| formula | case | method | remark | result |
|---|---|---|---|---|
| one Zn atom on free-standing monolayer 1H-NbS2 with two S vacancies, one in each face and as close as they can be | - | RPBE on rev-vdW-DF2 geometries | not checked against measurements | barrier to pass through the sheet from where it lands 2.04 eV |
| manganese at the Σ5 [001](210) symmetrical tilt grain boundary in fcc rhodium | substituting for Rh, 3.1 solute atoms per nm² | LDA + Landauer transport | the same calculation in r2SCAN missed its lab check on pure metals' clean boundaries; what a magnetic solute adds depends strongly on the functional; may not be converged | specific resistance of one spin channel alone (spin up) 0.759 fΩ m²; specific resistance of one spin channel alone (spin down) 0.885 fΩ m² |
| CsCl-type RuAl(110) / Cl (7.9 atoms/nm²) / CsCl-type RuAl(110) stack | listed from the bottom up, close-packed rows parallel | RPBE | the same calculation in r2SCAN missed its lab check; an idealized interface; a small or negative work is unsure | work of separation (at the weakest cut) 0.00 J/m² |
| an O vacancy in amorphous In-Ga oxide (In:Ga = 3:1) | 180-atom sample no. 8 | HSE06 (relaxed in HSE06) | a learned potential made the glass; not checked against measurements; the RPA puts such levels lower in energy; corrected for the glass's own relaxation | transition level below conduction band (+2/0, between each charge's most stable site) -0.59 eV |